DFT results

## bare Cu(111), reaction [C3H7O]* + HfCp(NMe2)3 → NMe2* + [C3H7O]Hf(C5H5)(NMe2)2 (HfCp(NMe2)3 = (cyclopentadienyl)tris(dimethylamido)hafnium) at a full inhibitor layer of isopropanol (bound by iPrOH → C3H7O* + ½ H2; 3.4 per nm²), 1.48 nm² cell
r²SCAN+rVV10 results
remark: an unconfirmed saddle
atoms-in-molecules (AIM) charge of the reacting Cu atom at the transition state: 0.13 e
atoms-in-molecules (AIM) charge of the reacting O atom at the transition state: -1.24 e
atoms-in-molecules (AIM) charge of the reacting Hf atom at the transition state: 2.46 e
atoms-in-molecules (AIM) charge of the reacting N atom at the transition state: -1.14 e